Calculated properties

- SnMnCu2 (Cmcm): WC density of states within about 0.2 eV of the Fermi energy 0.502 states/eV per atom, spin polarisation in the vicinity of the Fermi level -21.28 %, highest spin magnetic moment among all atomic sites 3.197 μ_B [lab value: SnMnCu2 (Heusler, Fm-3m): ordered moment = 4.1 μB (for Mn)]